Computed values

PBEsol predicts that Li2BaZrO4 (space group I-42m) (remark: without LO-TO splitting) has a highest zone-center phonon of 665 cm-1.

optPBE-vdW gives ordered AlTlTe0.5Se1.5 (space group P3m1) a formation energy of -0.62 eV/atom.